{"compound": "gas-phase reaction Cu(Me-amd) → CuH + CH3NC(CH3)NCH2", "system": "Me-amd: N,N'-dimethylacetamidinate", "method": "r2SCAN+rVV10//PBE0-D3(BJ)", "remark": "the same calculation in ωB97M-V missed its lab check on main-group barriers; the saddle lies below the separated products", "activation enthalpy at 298 K (one step) [kJ mol⁻¹]": 16.1}
{"compound": "SiO2(101) (α-cristobalite, single SiOH: 4.9 nm⁻²)", "system": "N atom (in CHNO; bonded to H and C, and to Si of the surface) of reacted HNCO (turned into CH2NO2 (with OH from the slab, on Si)), surface coverage 0.61 nm⁻²", "method": "PBEsol ΔSCF on r2SCAN+rVV10 geometries", "remark": "its lab check passed, but had no case like this; other products may be lower", "binding energy Eb of the nitrogen 1s level with respect to the vacuum level of the surface without adsorbates (calibrated to one measured line) [eV]": 405.30}
{"compound": "low-density amorphous InGaZnO4 (5.24 g/cm³)", "system": "Ga atom (bonded to 4 O; 3.94 Å from the defect) at interstitial H (charge -1; as H on metal; nearest metals In at 1.8 Å, In at 2.9 Å, Zn at 3.3 Å, In at 3.4 Å and Zn at 3.5 Å)", "method": "DFT (r2SCAN)", "remark": "not checked against measurements; a learned potential made the glass; usually not the lowest form at this charge; without the cell's charged background, about 0.2 eV higher per unit of positive charge; with the core hole its sign may differ", "initial-state chemical shift of the Ga 1s binding energy from its mean in the defect-free film [eV]": -0.08, "Ga 1s BE shift (initial state only, same atom, defective minus pristine) [eV]": -0.06}
{"compound": "diamond (C)", "system": "carbon interstitial neighboring a carbon interstitial (C_{i}–C_{i}), charge +1, spin 1/2, about C2h symmetry, nucleus: C with 4 C at 1.52 to 1.65 Å, 2.44 Å from the atom with the most spin, mean of 2 alike", "method": "r2SCAN on HSE06 geometries", "remark": "in a test radical the isotropic part was over 25% off the all-electron value", "A_iso(¹³C) [MHz]": 10.7, "dipolar ¹³C hyperfine coupling constant T (A∥ = a_iso + 2T) [MHz]": 1.82}
{"compound": "gaseous GeCp(OH)", "system": "name: (cyclopentadienyl)(hydroxo)germanium", "method": "r2SCAN-D4//ωB97X-D3(BJ)", "remark": "not checked against measurements", "ionization energy without geometry relaxation [eV]": 8.60, "adiabatic ionization energy (rearranged cation) [eV]": 8.12, "EA_ad (rearranged anion structure) [eV]": 0.44, "VDE of the rearranged anion [eV]": 0.95}
{"compound": "homogeneous gas reaction RhCl3 + SiH2 → Rh(SiH2Cl)Cl2 (bond insertion)", "method": "r2SCAN-D4//ωB97X-D3(BJ)", "remark": "the same calculation in ωB97M-V missed its lab check on activation energies; a ground state's spin is unsure", "relative enthalpy ΔH of the singlet TS in step 2 of 2 at 298 K (separated reactants as zero) [kJ mol⁻¹]": -412.4}
{"compound": "Ta", "space_group": "Im-3m", "system": "H migration by the interstitial mechanism, path: the lowest for long-range travel", "method": "RPBE", "remark": "the same calculation in PBEsol missed its lab check", "lowest principal value of the elastic dipole difference, saddle point minus orientation-averaged ground state (positive = expansive) [eV]": -1.3, "ΔP2 (ΔP1 ≤ ΔP2 ≤ ΔP3), principal values of the saddle-point elastic dipole minus the orientation-averaged ground-state dipole, positive = expansive [eV]": 0.5, "largest principal value of the saddle-point elastic dipole tensor relative to the orientationally averaged ground-state dipole tensor (positive for lattice expansion) [eV]": 1.4}
{"compound": "orthorhombic Si2N2O", "space_group": "Cmc21", "system": "Zn_{i} diffusion, path: the lowest for long-range travel along one line, charge 0", "method": "DFT (r2SCAN)", "remark": "not checked against measurements", "migration barrier [eV]": 0.47, "migration volume ΔVm = ∂Em/∂P [Å³]": 1.3, "biaxial strain sensitivity of the activation energy for migration, (001) plane, tension positive [meV/%]": -58, "strain coefficient of the migration energy under uniaxial tension along [100] [meV/%]": -4}
{"compound": "isolated He⁰–As⁰ atom pair", "system": "lowest unrestricted SCF solution located", "method": "scalar-relativistic r2SCAN", "⟨S**2⟩ at r = 1.3 Å": 0.76, "⟨S**2⟩ at r = 1.4 Å": 0.76, "⟨S**2⟩ at r = 1.5 Å": 0.76, "⟨S**2⟩ at r = 1.6 Å": 0.76, "⟨S**2⟩ at r = 1.8 Å": 3.75, "⟨S**2⟩ at r = 2 Å": 3.75}
{"compound": "non-polar orthorhombic (Pbcn) HfO2 with Zr on 25% of the cation sites", "system": "stress-free, one quasi-random Hf24Zr8O64 cell", "method": "DFT (r2SCAN)", "remark": "not checked against measurements", "energy above the polar orthorhombic phase (Pca2_1) [meV per formula unit]": 33.8}
{"compound": "HfF4(100) with one added HfF4 unit", "system": "reaction Hf* + 4 F* + 3 HBr(g) → HfFBr3(g) + 3 HF(g) at the added Hf atom (originally bonded to 6 F), 1.52 nm² cell", "method": "rev-vdW-DF2//r2SCAN+rVV10", "remark": "r2SCAN+rVV10 missed its lab check on which materials etch", "net reaction energy per atom removed [eV]": 2.05}
{"compound": "hexagonal SnAuLi", "space_group": "P63/mmc", "system": "cell and coordinates from the r²SCAN meta-GGA", "method": "r2SCAN + Boltzmann transport with a constant relaxation time", "remark": "this method missed its lab check on Hall coefficients for a constant mean free path", "initial slope dρ_H/dB of the ordinary Hall resistivity for B ∥ a at 295 K (negative if electron-like) [×10⁻¹⁰ m³/C]": 1.57, "low-field ordinary Hall coefficient RH at 295 K for B ∥ c [×10⁻¹⁰ m³/C]": 4.71, "directionally averaged low-field Hall coefficient R0 at T = 295 K [×10⁻¹⁰ m³/C]": 2.62}